DFT results

monoclinic C₆H₄ClNO (P2₁) was studied in GW (G0W0 from r²SCAN), where its calculated lowest direct bandgap equals 2.206 eV.
NiAs-type MgTe (P63/mmc) (+2% uniaxial strain along [11-20], other dimensions held) was studied in r2SCAN meta-GGA, where its orientationally averaged effective hole mass (harmonic average) equals 0.340 mₑ, its elastic strain energy equals 2.659 meV atom⁻¹ and its longitudinal stress in uniaxial tension (+) or compression (−) equals 1.593 GPa.
Within PBEsol+DMFT, orthorhombic intermetallic AuNi₄ (Immm) is found to have a calculated energy band gap of 0.0 eV.
Within DFT (PBEsol), LiNbO3-type LiTaO₃ is found to have a relative energy E_rel (reference: Cmcm structure) of -190.7 meV atom⁻¹.
tetragonal Mn₄Fe₂PbSi (manganese iron lead silicide) (P4̄m2) was studied in SevenNet-l3i5 (machine-learned potential) (remark: doubtful: it relaxed to a cell whose proportions differ from the given one's by over 8%), where its second-order elastic constant C44 equals 72.38 GPa, its Voigt-Reuss-Hill Poisson ratio ν_VRH equals 0.342, its longitudinal wave velocity of the polycrystalline aggregate equals 4.969 km s⁻¹, its transverse sound velocity v_t of the polycrystalline aggregate equals 2.434 km s⁻¹ and its Debye temperature (elastic) equals 346.2 K.
Within r2SCAN meta-GGA, AgPSe2 (R-3m) is found to have a density of electronic states g(E) within roughly 0.2 eV on either side of the Fermi level of 0.162 states/eV per atom and an average Fermi velocity of 4.522 10⁵ m/s.
Within rMS-RPBEl, rhombohedral La₂S₂Se (R3̄m) is found to have an orientationally averaged effective hole mass (harmonic average) of 1.017 mₑ.
trigonal AgAlSe₂ (silver aluminum selenide) (P3m1) was studied in r2SCAN meta-GGA, where its calculated lowest direct bandgap equals 1.582 eV. As measured, AgAlSe2 (chalcopyrite, I-42d) has a band gap of 2.55 eV.
rhombohedral intermetallic MoCu (R3̄m) was studied in vdW-DF3-opt1, where its density of electronic states g(E) within roughly 0.2 eV on either side of the Fermi level equals 0.731 states/eV per atom, its average Fermi velocity equals 5.866 10⁵ m/s and its relative energy E_rel (reference: Pmma structure) equals 112.5 meV atom⁻¹.
Within HSE06 hybrid DFT, tetragonal K₅AgO₂Se (P4/mmm) (uniaxial [001] strain of -1%) is found to have a calculated energy band gap of 2.8 eV.
Within MVS, PdGeO3 (C2/m) is found to have an orientationally averaged effective hole mass (harmonic average) of 2.973 mₑ and an optical transition energy (median) of 6.167 eV.
orthorhombic Ba₃SrO₄ (barium strontium oxide) (Cmmm) was studied in DFT (PBEsol), where its orientationally averaged effective hole mass (harmonic average) equals 0.925 mₑ.
Within DFT (PBEsol), AuAg2Sn4 (C2/m) (+3% biaxial strain in the (001) plane, other dimensions held) is found to have a density of electronic states g(E) within roughly 0.2 eV on either side of the Fermi level of 0.418 states/eV per atom, an elastic strain energy of 19.31 meV atom⁻¹ and a half-trace of the in-plane stress tensor (compression negative) of 4.141 GPa.
Within HSE06 hybrid DFT, cubic intermetallic Nb₇Ru (Im3̄m) (uniaxial [001] strain of +3%) is found to have a calculated energy band gap of 0.0 eV.
Within HSE06+D3(BJ), hexagonal SnHBr₃ (P6₃) is found to have a CBM effective mass of 1.05 mₑ.
tetragonal intermetallic CrFe₂Ru (I4/mmm) was studied in BEEF-vdW (remark: doubtful), where its magnetization M equals 0.3 μ_B/atom.
Within PET-OMat-S (machine-learned potential), trigonal intermetallic Ir₃NiGa₂ (P3̄m1) is found to have a lowest ω_opt(Γ) (< 0 if imaginary) of 95.76 cm⁻¹.
Within r²SCAN+D3(BJ), rhombohedral HfZrVS₆ (hafnium zirconium vanadium sulfide) (R3) is found to have a magnetization M of 0.1 μ_B/atom.
Within r²SCAN+rVV10, Mo3IrPtAl3 (P3) (P3 order with 58% unlike pairs) is found to have a mean atomic volume of 15 Å3/atom.
Within MACE-MPA-0 (machine-learned potential), orthorhombic intermetallic CoCu₃Al₄ (Cmmm) (remark: without LO-TO splitting) is found to have a highest optical phonon frequency at Γ of 337 cm⁻¹.
rhombohedral intermetallic Pt₄Ni₃ (R3) (ferromagnetic (0001) sheets with alternating magnetization) was studied in r2SCAN meta-GGA, where its density of electronic states g(E) within roughly 0.4 eV on either side of the Fermi level equals 1.239 states/eV per atom, its largest single-site spin moment (m_max) equals 0.875 μB and its total energy relative to the FM-initialised calculation equals 88.28 meV per Ni atom.
trigonal BaVO₃ (barium vanadium oxide) (P3̄m1) was studied in r2SCAN meta-GGA, where its density of electronic states g(E) within roughly 0.4 eV on either side of the Fermi level equals 0.343 states/eV per atom.
Within LAK, AlInN2 (P3m1) is found to have a CBM effective mass of 0.19 mₑ.
rhombohedral intermetallic AuAg (R3̄m) was studied in RPA@r²SCAN, where its formation energy from the elements equals 0.0 eV per atom. In experiments on Ag0.5Au0.5 (alloy, Fm-3m), the formation enthalpy is -0.95 kcal/mol (solid solution).